When tetragonal ordered Mg0.5Hg0.5Se (P-4m2, tetragonal) (on the lattice of CdHgSe2) is calculated with PBE, the shear modulus (Hill average) is 15.41 GPa, the Young's modulus (Hill average) is 40.18 GPa, the elastic constant C11 is 60.28 GPa, the elastic constant C12 is 15.79 GPa and the elastic constant C13 is 27.32 GPa.
We ran vdW-DF-cx on W2Zr2S5Se3 (P3m1) and found that its density of states within about 0.4 eV of the Fermi level is 0.222 states/eV per atom.